First-principles data

crystal; symmetry; method; energy of formation [eV/atom]
BaPAs; P21/m; r2SCAN meta-GGA; -0.90